DFT results

Compound, Symmetry, Method, Shortest distance between two atoms [Å]
Ag1 Br4 Cl1 Pb2, "C2/m, #12", PBEsol, 2.762
Br4 Ca1 Rb2, "C2/m, #12", HSE06, 2.871